ScSbSeTe2, atomically thin sheet, uniaxial strain εxx = -1%, x ∥ shortest lattice vector | LDA (remark: doubtful) | electron affinity χ 5.2 eV